Simulation summary

Formula & Space group & System & Functional & Remark & Formation energy [eV] \\
\hline
La2Y2Sn2O & I4/mmm & neutral Sn-on-Y antisite, 35-atom cell, from the pure elements & DFT (PBEsol) & - & 1.98 \\
Ir2RhCo4Ni & P4/mmm & neutral Ir vacancy (next to 8 Co and 4 Ni), 32-atom cell, from the pure elements & rMS-RPBEl & doubtful: it includes the strain energy of another functional's geometry & 1.74 \\